| compound | symmetry | case | measured | method | remark | result |
|---|---|---|---|---|---|---|
| MgBe₂Cl₆ | C2 | gap: HSE06, wavelength: 589, thickness: 500 | - | an independent-particle absorption spectrum (r2SCAN+rVV10, shifted to HSE06's gap) | - | Abbe's number 53.9 |
| NaZn₃GaO₅ | P1 | gap: HSE06, wavelength: 589, thickness: 500 | - | an independent-particle absorption spectrum (r2SCAN, shifted to HSE06's gap) | - | Abbe's number 16.8 |
| hexagonal lanthanum oxysulphide | - | - | refractive index 2.21 | an independent-particle absorption spectrum (r2SCAN, shifted to G0W0's gap) | on G0W0's gap | Abbe's number 36.3; maximum theoretical power conversion efficiency (PCE) of a solar absorber layer 500 nm thick 0.0 %; absorption coefficient at 315 nm 0.00 per μm; optical birefringence at 315 nm 0.018; RI at 315 nm 2.25 |
| RbAuS | Cmcm | gap: HSE06, wavelength: 589, thickness: 500 | - | an independent-particle absorption spectrum (r2SCAN, shifted to HSE06's gap) | - | Abbe's number 14.2 |
| KGaS2 | I-42d | gap: HSE06, wavelength: 1064, thickness: 500 | - | an independent-particle absorption spectrum (PBE, shifted to HSE06's gap) | - | Abbe's number 16.3 |